DFT results

rev-vdW-DF2 gives the AlH(acac) fragment on mixed-terminated (Al/Rh) RhAl(110) (acac: acetylacetonate) a shortest bond from adsorbate Al to surface Rh of 2.44 Å, a shortest bond from adsorbate Al to surface Al of 2.94 Å, a shortest bond from adsorbate H to surface Rh of 1.67 Å, a longest C-C bond length within the adsorbate of 1.49 Å, a Al-O bond length within the adsorbate of 1.83 Å and a C-O bond length within the adsorbate of 1.30 Å.

r²SCAN+rVV10 gives AlCl₃ adsorbed on the bare (111) facet of Rh (1.01 intact molecules per nm²) (remark: at best metastable, as a reacted form is lower in r2SCAN+rVV10) a shortest bond from adsorbate Al to surface Rh of 2.44 Å, a shortest bond from adsorbate Cl to surface Rh of 2.43 Å and a largest change in Al-Cl bond length on adsorption of 0.173 Å.